triclinic GePuRbSe4 (space group P-1, no. 2) by r²SCAN+rVV10 => band center ε_4s − E_VBM of occupied Ge states -9.93 eV, 4p orbital population per Ge atom (occupied states) 2.3, 4p orbital population per Se atom (occupied states) 4.5, band center ε_4p − E_VBM of occupied Se states -2.47 eV
KPdPuS3 (space group Cmcm) by r2SCAN => band center ε_5f − E_VBM of occupied Pu states -1.32 eV, 3p orbital population per S atom (occupied states) 4.5, band center ε_3p − E_VBM of occupied S states -3.02 eV
Ag3Sc3TiSe8 (space group R-3m) by r2SCAN => band center ε_4p − E_VBM of occupied Se states -2.81 eV
CsIn2Br3 (space group Pmc21) by r²SCAN+rVV10 => band center ε_4p − E_VBM of occupied Br states -2.66 eV